Computed values

formula & system & theory & remark & spectral centroid Ec of the O K-edge absorption over 528–548 eV at 1 eV broadening, calibrated using the measured ZnO peak and averaged over the 3 sites with 1 In + 1 Ga coordination [eV] & spectral center of mass of the oxygen K-edge XAS within 528–548 eV, after 1 eV broadening and alignment to the measured ZnO peak, mean over the 3 oxygen sites whose bonded neighbors are 1 indium, 1 gallium and 1 zinc [eV] & O K-edge XANES onset energy shift with respect to the same atom in the defect-free host, 16-site average [eV] & defect-induced shift of the O K-edge XAS onset for the same atom (lowest of 16 sites) [eV] & highest value over 16 sites of the oxygen K-edge X-ray absorption onset shift, referenced to the same atom without the defect [eV] & variability (1 SD) of the O K-edge absorption threshold shift across 16 sites [eV] \\
\hline
a-InGaZnO4 model prepared by cooling at 270 K/ps & hydroxyl's O at interstitial H (charge +1) & r2SCAN with a full core hole & such values missed their lab check; a learned potential made the glass; some sites include a lasting rearrangement of the glass & 539.50 & 539.52 & 1.93 & 1.37 & 2.56 & 0.39 \\